| Crystal | Symmetry | Case | Functional | Result |
|---|---|---|---|---|
| PtNiGe2 | Pmc21 | -0.8% biaxial strain in the (001) plane | LAK | density of states within about 0.2 eV of the Fermi level 0.261 states/eV per atom |
| NbTiHf$_2$N$_4$ | Pmmm, orthorhombic | (100)-plane biaxial strain: -1% | PBEsol | density of states within about 0.2 eV of the Fermi level 0.376 states/eV per atom; energy relative to the unstrained cell 3.848 meV/atom; mean in-plane stress, positive in tension -5.697 GPa |
| 1T-TiSSe | P3m1, trigonal | - | r2SCAN | density of states within about 0.2 eV of the Fermi level 0.154 states/eV per atom; mean Fermi velocity 3.364 10⁵ m/s |
| YSc$_4$N$_5$ | I4/mmm, tetragonal | -0.5% uniaxial deformation along [001] | LDA | density of states within about 0.2 eV of the Fermi level 0.030 states/eV per atom |